First-principles data

PaO2 (Fm-3m) by DFT (r2SCAN) → mass per unit volume 10.87 g/cm3, cohesion energy 7.85 eV/atom, density of states at the Fermi energy 0.649 per eV per atom [experimental value: density = 10.45 g/cm³ (fluorite)]
Sc₃HfC₂ (R3̄m) by DFT (r2SCAN) → mass per unit volume 5.42 g/cm3, formation energy ΔE_cp relative to the most competing phases 47 meV atom⁻¹, cohesion energy 6.22 eV/atom, density of states at the Fermi energy 0.59 per eV per atom
ZrSeS (P3m1) by DFT (r2SCAN) → mass per unit volume 4.40 g/cm3, formation energy ΔE_cp relative to the most competing phases 0 meV atom⁻¹, cohesion energy 5.41 eV/atom
ZrSnO₄ (Pnc2) by DFT (r2SCAN) → mass per unit volume 6.23 g/cm3, formation energy ΔE_cp relative to the most competing phases 44 meV atom⁻¹, cohesion energy 6.15 eV/atom
ScGaO₃ (R3c) by DFT (r2SCAN) → mass per unit volume 5.10 g/cm3, formation energy ΔE_cp relative to the most competing phases 57 meV atom⁻¹, cohesion energy 5.99 eV/atom
Ba₂SbO₄ (C2/m) by DFT (r2SCAN) → mass per unit volume 6.30 g/cm3, formation energy ΔE_cp relative to the most competing phases 89 meV atom⁻¹, cohesion energy 4.96 eV/atom
SbSeBr (C2/m), spin polarization neglected by r2SCAN+rVV10 → mass per unit volume 5.36 g/cm3, cohesion energy 2.81 eV/atom [experimental value: SbSeBr (Pnma): density = 5.57 g/cm³ (298 K, X-ray)]
LiAlCl₄ (I4̄) by r2SCAN+rVV10 → mass per unit volume 1.96 g/cm3, formation energy ΔE_cp relative to the most competing phases 5 meV atom⁻¹
NbO2I (Ama2) by rev-vdW-DF2 → mass per unit volume 5.39 g/cm3, formation energy ΔE_cp relative to the most competing phases -17 meV atom⁻¹
chalcopyrite LiInTe₂ (I4̄2d) by r2SCAN+rVV10 → mass per unit volume 4.79 g/cm3, formation energy ΔE_cp relative to the most competing phases -46 meV atom⁻¹, cohesion energy 3.07 eV/atom [experimental value: density = 4.87 g/cm³ (tetragonal)]
Zr₂TcAl (P4/mmm) by DFT (r2SCAN) → mass per unit volume 6.89 g/cm3, formation energy ΔE_cp relative to the most competing phases -2 meV atom⁻¹, cohesion energy 5.82 eV/atom, density of states at the Fermi energy 0.30 per eV per atom
ZrIrSb (F-43m) by DFT (r2SCAN) → mass per unit volume 10.61 g/cm3, formation energy ΔE_cp relative to the most competing phases -350 meV atom⁻¹, cohesion energy 6.23 eV/atom